Simulation summary

HSE predicts that trigonal MgB$_{2}$F$_{8}$ (No. 164) has a theoretical band gap of 10.5 eV.